| Compound | Space group | Method | Shear elastic modulus [GPa] | Elastic modulus (E) [GPa] |
|---|---|---|---|---|
| Lu1 O1 Sn1 | #129 | r²SCAN | 37 | 97 |
| dicobalt nitride (Co2N) | #58 | r²SCAN | 98 | 252 |
| C1 N1 Zr2 | #166 | PBEsol | 181 | 439 |
| Ir2 Ni1 O6 | #150 | r²SCAN | 117 | 303 |
| N4 Nb2 Th1 | #63 | r²SCAN | 135 | 345 |
| Ca1 O4 V2 | #70 | r²SCAN+U | 31 | 85 |
| Ta2WOs | Fm-3m | r²SCAN | 145 | 373 |
| ordered V5Ge1.5Si1.5 | #42 | r²SCAN | 123 | 292 |
| hexagonal zirconium(II) oxide | - | r²SCAN+rVV10 | 129 | 323 |
| B2 Ca1 Rh2 | #70 | r²SCAN | 58 | 155 |
| TaRh4Al5 | P4/mmm | r²SCAN | 109 | 277 |
| Cs2MnS2 | Ibam | r²SCAN | 8 | 20 |